Simulation summary

[PBEsol] CuInC₂O₆ (space group R3̄) (remark: doubtful): CBM effective mass = 0.82 m_0
[optB88-vdW] SiO2 (space group Pccn), +2% biaxial strain in the (100) plane: CBM effective mass = 0.54 m_0 [experimental value: SiO2 (amorphous): electron mass = 0.5 m_e (film, tunnelling effective mass, thermally grown thin oxide, Fowler-Nordheim tunnelling)]